DFT results

A slab cut parallel to the (110) plane of magnesia (about 14 Å thick, with Ni for the outermost Mg) was studied in GGA-PBE, where its magnetization M equals 0.22 Bohr magnetons per atom. A neutral Mg vacancy defect (Vac_Mg) (site 3 of 5) in magnesium zinc cadmium selenide Mg5ZnCdSe7 [Imm2, #44] (28-atom cell) was studied in GGA-PBEsol, where its theoretical max. energy gap near E_F equals 0.727 eV and its theoretical highest occupied to lowest unoccupied eigenvalue gap equals 0.000 eV.